| Crystal | Case | Functional | Average effective coordination number of Ho | Mean bond length of holmium atoms [angstrom] | Average effective coordination number of Hf | Mean bond length of hafnium atoms [angstrom] | Average effective coordination number of Zr | Mean bond length of zirconium atoms [angstrom] |
|---|---|---|---|---|---|---|---|---|
| polar orthorhombic (Pca21) Hf0.5Zr0.5O2 with Ho on 12.5% of the cation sites and compensating vacancies on 3.12% of the O sites | fully relaxed, single Hf14Zr14Ho4O62 SQS | r²SCAN+rVV10 | 6.8 | 2.288 | 6.5 | 2.121 | 6.6 | 2.143 |